parallel bilayer of Bi2Se3 in AbCaB CaBcA stacking, sites lettered from the bottom, anions in capitals by LDA (remark: not checked against measurements) -> valence-band maximum (VBM) vs. vacuum above the slab -5.708 eV, conduction band edge with respect to the vacuum level above the slab -5.323 eV
GaAs (110) face with all top gallium sites singly occupied by OH and all top arsenic sites singly occupied by hydrogen, surface O atom (bonded to Ga, and to Zn of the adsorbate; 0.1 Å above the adsorbate-free surface's top heavy atom) beside the adsorbed product of the step O-H* + ZnEt2 → O-ZnEt* + C2H6, coverage 0.74 per nm² by HSE06 ΔSCF on r2SCAN+rVV10 geometries (remark: its lab check passed, but had no case like this; the surface is metastable, as it has a lower form; the product may have lower forms) -> O 1s BE (vs. E_vac of the adsorbate-free surface, one-point calibration to experiment) 533.71 eV
GaN (wurtzite), Cr content 25% of cation sites, stress-free, one quasi-random Ga36Cr12N48 cell by HSE06 (remark: not checked against measurements; an electronic state is unsure) -> piezoelectrically stiffened longitudinal sound velocity along the c axis 7.38 km/s
reaction AlH3(N(CH3)3)* → AlH3* + N(CH3)3* on Al-terminated RuAl(100) precovered with 1.9 dmbd per nm², 1.61 nm² cell, dmbd: 2,3-dimethylbutadiene by RPBE//rev-vdW-DF2 (remark: only an estimate, as no saddle converged; the clean surface's cell may differ in width) -> ETS(covered) − ETS(clean), both relative to the gas phase 0.26 eV
β-Si3N4 in P63/m, S on N's site, 2c (on the threefold axis) N site, charge -1, no free-carrier scattering, averaged over directions by r2SCAN + T-matrix and Boltzmann transport (remark: this method missed its lab check on dopants that give free carriers; the defect's scattering is probably a little low; this method makes the pure crystal's conductivity far too high) -> lattice contribution to the thermal conductivity at 300 K with 1 × 10¹⁷ defects per cm³ 205 W m-1 K-1, lattice thermal conductivity (LTC) with 1 × 10^18 defects/cm^3 at T = 300 K 201 W m-1 K-1, phononic thermal conductivity at 300 K with 1 × 10¹⁹ defects per cubic centimetre 176 W m-1 K-1, lattice thermal conductivity at 300 K for a defect concentration of 1 × 10²⁰ cm⁻³ 103 W m-1 K-1, kL (300 K, defect conc. 1e21 cm⁻³) 42.9 W m-1 K-1
theta-aluminum oxide in C2/m, No. 12, magnesium–fluorine complex (Mg_{Al}–F_{O}), charge -1, spin 1/2, on the O site with 3 Al at a mean 1.83 Å and the Al site with 6 O at a mean 1.93 Å, about C1 symmetry, nucleus: O with 2 Al at 1.74 to 1.79 Å and 1 Mg at 1.99 Å, 3.46 Å from the atom with the most spin by DD-PBE0 on HSE06 geometries (remark: this charge is never the stable one) -> isotropic part of the ¹⁷O hyperfine tensor -77.1 MHz, uniaxial hyperfine constant b of the oxygen-17 nucleus (A∥ = a + 2b) -5.81 MHz, ¹⁷O NQCC -2.07 MHz, atomic spin population (Voronoi partitioning) 0.056 electrons
SiO2 on Si0.75Ge0.25(110) strained to the silicon lattice, Si dangling bond (backed by three Si, a centre of the Pb family) near the interface, 0.7 Å into the Si0.75Ge0.25 from interface 2, total charge 0, reaction: Si-H + HF → Si-F + H2 by r2SCAN+rVV10 (remark: one path at one site in one model; an end point may not be fully relaxed; not checked against measurements) -> forward activation energy 1.31 eV
amorphous GaZnO_x (Ga/Zn = 1/1), Ga atom (bonded to 4 O; 3.09 Å from the defect) at an O vacancy (charge 0; the missing O was bonded to 2 Ga and 1 Zn; nearest metals Zn at 1.4 Å, Ga at 1.7 Å, Ga at 3.0 Å, Ga at 3.1 Å and Ga at 3.4 Å) by LAK on r2SCAN geometries (remark: such values missed their lab check; a learned potential made the glass) -> quadrupole interaction constant C_Q of the ⁷¹Ga nucleus 20.8 MHz